Simulation summary

compound & space group & system & method & remark & result \\
\hline
TaSn$_2$ & I4/mcm & - & PBEsol & - & DOS within ~0.4 eV of E$_F$ 0.561 states/eV per atom \\
Y$_6$NiPdAg$_4$ & C2/m & - & HSE06 & - & DOS within ~0.4 eV of E$_F$ 0.562 states/eV per atom \\
LaGa$_2$Al$_2$ & Fmmm & - & r2SCAN & - & DOS within ~0.4 eV of E$_F$ 0.425 states/eV per atom \\
Ta4GeP3 & C2 & - & LDA & - & DOS within ~0.4 eV of E$_F$ 0.492 states/eV per atom \\
La2Pt4Zn3Ag & C222 & - & HSE06 & - & DOS within ~0.4 eV of E$_F$ 0.353 states/eV per atom; ω$_{max}$(Γ) of the simulation cell 189.1 1/cm; enthalpy of mixing ΔH$_{mix}$ from the I4/mmm end members LaPt$_2$Zn$_2$ and LaPt$_2$Ag$_2$ 2.565 meV/atom \\
Ca$_2$CdPd$_2$ & C2/m & - & PBEsol & - & DOS within ~0.4 eV of E$_F$ 0.426 states/eV per atom; ω$_{max}$(Γ) of the simulation cell 212.1 1/cm \\
AuNi2Si & I4/mcm & - & optB86b-vdW & - & DOS within ~0.4 eV of E$_F$ 0.539 states/eV per atom \\
Al$_7$N$_4$Sb$_3$ & R3m & - & PBEsol & doubtful & DOS within ~0.4 eV of E$_F$ 0.216 states/eV per atom \\
Hf$_6$Sc$_2$In & Immm & - & PBEsol & - & DOS within ~0.4 eV of E$_F$ 1.130 states/eV per atom; G$_{Hill}$ 46.66 GPa; VRH-averaged elastic modulus E 120.7 GPa; ω$_{max}$(Γ) of the simulation cell 209.8 1/cm; enthalpy of mixing ΔH$_{mix}$ from the I4/mmm end members Sc$_8$In and Hf$_8$In 20.50 meV/atom; isotropic Poisson ratio (VRH) 0.293 \\
Ba$_5$CaGa$_2$O$_2$ & I4/mmm & - & r2SCAN+D4 & - & DOS within ~0.4 eV of E$_F$ 0.653 states/eV per atom \\
MgTaPt$_2$ & P4/mmm & - & r2SCAN+SOC & - & DOS within ~0.4 eV of E$_F$ 0.394 states/eV per atom \\
MnFe$_2$Al$_3$ & Cmmm & - & r2SCAN & - & DOS within ~0.4 eV of E$_F$ 0.422 states/eV per atom; largest on-site spin moment 3.158 μ_B \\
NbMoVCrC$_2$ & P4mm & - & rVV10 & - & DOS within ~0.4 eV of E$_F$ 0.617 states/eV per atom \\
GeP$_2$ & Pa-3 & - & r2SCAN+D3(BJ)-ATM+SOC & - & DOS within ~0.4 eV of E$_F$ 0.213 states/eV per atom \\
Hf$_6$Se$_5$S & P-62m & - & PBEsol & - & DOS within ~0.4 eV of E$_F$ 0.306 states/eV per atom; G$_{Hill}$ 88.98 GPa; VRH-averaged elastic modulus E 220.5 GPa; ω$_{max}$(Γ) of the simulation cell 294.0 1/cm; enthalpy of mixing ΔH$_{mix}$ from the P63/mmc end members HfSe and HfS 9.17 meV/atom; isotropic Poisson ratio (VRH) 0.239 \\
Zr2HfNbSe8 & C2/m & +2% biaxial strain in the (100) plane & r2SCAN & - & DOS within ~0.4 eV of E$_F$ 0.353 states/eV per atom \\
WTiSiGe$_3$ & C2 & - & GAM & doubtful: it relaxed to a cell whose proportions differ from the given one's by over 8% & DOS within ~0.4 eV of E$_F$ 0.451 states/eV per atom \\
Sn$_2$Se$_2$S & Pm & - & r2SCAN+rVV10 & - & DOS within ~0.4 eV of E$_F$ 0.359 states/eV per atom; ω$_{max}$(Γ) of the simulation cell 259.0 1/cm; enthalpy of mixing ΔH$_{mix}$ from the R-3m end members Sn$_2$Se$_3$ and Sn$_2$S$_3$ 4.702 meV/atom \\
CuSiS3 & Pmma & - & HSE06+D3(BJ) & - & DOS within ~0.4 eV of E$_F$ 0.226 states/eV per atom; G$_{Hill}$ 17.92 GPa; VRH-averaged elastic modulus E 46.61 GPa; ω$_{max}$(Γ) of the simulation cell 569.4 1/cm; isotropic Poisson ratio (VRH) 0.301 \\
AuGeSeS2 & C2/m & - & rVV10 & - & DOS within ~0.4 eV of E$_F$ 0.479 states/eV per atom; ω$_{max}$(Γ) of the simulation cell 348.9 1/cm \\
TaGe & Fdd2 & - & PBEsol & - & DOS within ~0.4 eV of E$_F$ 0.803 states/eV per atom \\
CdPbS$_2$ & P4/mmm & - & HSEsol & - & DOS within ~0.4 eV of E$_F$ 0.086 states/eV per atom; ω$_{max}$(Γ) of the simulation cell 183.2 1/cm; enthalpy of mixing ΔH$_{mix}$ from the Fm-3m end members PbS and CdS 86.86 meV/atom \\
BaSr$_3$Cu$_4$Sb$_4$ & C2/m & - & LDA & - & DOS within ~0.4 eV of E$_F$ 0.221 states/eV per atom \\
Ca$_2$SnBi & P4/mmm & - & r2SCAN+SOC & - & DOS within ~0.4 eV of E$_F$ 0.394 states/eV per atom \\
InBiS$_2$ & C2/m & 4 GPa & r2SCAN & doubtful & DOS within ~0.4 eV of E$_F$ 0.120 states/eV per atom; ω$_{max}$(Γ) of the simulation cell 357.0 1/cm \\
La6Pb3O2 & I4/mmm & - & PBEsol & - & DOS within ~0.4 eV of E$_F$ 0.578 states/eV per atom; G$_{Hill}$ 29.49 GPa; VRH-averaged elastic modulus E 76.26 GPa; elastic stiffness c11 95.02 GPa; elastic stiffness c12 50.07 GPa; elastic stiffness c13 37.15 GPa \\
In$_2$AsN & P4/mmm & - & LDA & - & DOS within ~0.4 eV of E$_F$ 0.449 states/eV per atom \\
NbW3Se7Te & P3m1 & - & r2SCAN+SOC & - & DOS within ~0.4 eV of E$_F$ 0.253 states/eV per atom \\
RuPtCuAl3 & I4/mmm & - & optB86b-vdW & - & DOS within ~0.4 eV of E$_F$ 0.251 states/eV per atom \\
Mg2HfZr3In6 & I4mm & at 4.5 GPa & r2SCAN+SOC & - & DOS within ~0.4 eV of E$_F$ 0.469 states/eV per atom \\
W$_2$TiMoTe$_8$ & P3m1 & - & MS2 & - & DOS within ~0.4 eV of E$_F$ 0.224 states/eV per atom \\
Sn$_5$HgSe$_6$ & C2/m & - & SCAN & - & DOS within ~0.4 eV of E$_F$ 0.276 states/eV per atom \\